Q: What does PET-OMat-S (machine-learned potential) give for CuAlSnSe4 (Imma)?
A: The V/N is 23 Å^3/atom.

Q: What does r²SCAN give for trigonal AlSnSb (P-3m1, #164)?
A: The formation energy from the elements is 0.0 eV/atom.

Q: What does PBEsol give for UFeS3 (Cmcm) (+0.8% uniaxial strain along [001])?
A: The distance from Fe to its farthest first-shell neighbor is 2.290 Å and the mean lateral strain ε<sub>lat</sub> is -0.367 %.

Task: estimate the PET-OMat-S (machine-learned potential) result for AgLiWO4 (I-4) (on the lattice of NaLiWO4).
Answer: Voigt–Reuss–Hill shear modulus 10.46 GPa, E<sub>Hill</sub> 28.33 GPa, second-order elastic constant C<sub>11</sub> 43.00 GPa, second-order elastic constant C<sub>12</sub> 20.93 GPa, second-order elastic constant C<sub>13</sub> 30.74 GPa and second-order elastic constant C<sub>33</sub> 43.75 GPa

Task: estimate the OFR2 result for rhombohedral CdAlPS (R3m, #160).
Answer: theoretical minimum vertical band gap 2.000 eV

Q: What does PBE+U give for PbMnO2 (R-3m)?
A: The a-axis length is 3.411 Å and the lattice parameter c is 17.32 Å.

Task: estimate the r2SCAN+SOC result for orthorhombic Sc<sub>3</sub>Hf<sub>2</sub>TaIr<sub>6</sub> (Cmmm, #65).
Answer: V/N 17 Å^3/atom

Q: What does rMS-RPBEl give for tetragonal Zr<sub>3</sub>W<sub>2</sub> (I4/mmm, #139)?
A: The electronic DOS in a window of about ±0.2 eV centered on the Fermi energy is 1.472 states/eV per atom.

Experimentally, unstrained GeO2 (rutile, P42/mnm) has a band gap of 4.68 eV.
Task: estimate the GW (G0W0 from PBE) result for rutile GeO2 (P42/mnm) (+1% uniaxial strain along [100], other dimensions held).
Answer: theoretical band-gap energy 3.5 eV

Task: estimate the LDA result for C6H8B2Te4 (P-1) (at 2 GPa).
Answer: average electron effective mass 0.88 mₑ

In the lab, MnS (α, Fm-3m) at ambient pressure shows an ordered moment of 5 μB (for Mn, low temperature, neutron diffraction).
Q: What does HSE06 give for MnS (P42/mnm) (at 7.5 GPa)?
A: The largest atomic spin magnetic moment is 3.995 μB.

Q: What does HSE06 give for monoclinic Ni<sub>2</sub>AgCu<sub>5</sub> (C2/m, #12) (biaxial ε<sub>∥</sub> = -2%, (010) plane)?
A: The net magnetic moment μ is 0.2 μB per atom.